Calculations on H interstitial in an amorphous In-Sn mixed oxide (In:Sn = 9:1 by moles of metal) (simulation cell of 153 atoms, sample ID 1) with HSE06 (remark: a learned potential made the glass; the activation energy is too high, to judge by measurements on In-Ga-Zn oxides) yield an activation energy for long-range migration out of the deepest trap site, charge +1 of 1.44 eV.
Calculations on interstitial H in non-crystalline SnO2 (simulation cell of 156 atoms, sample ID 3) with HSE06 (relaxed in HSE06) (remark: a learned potential made the glass; the activation energy is too high, to judge by measurements on In-Ga-Zn oxides) yield an activation energy for long-range migration out of the deepest trap site, charge +1 of 1.21 eV.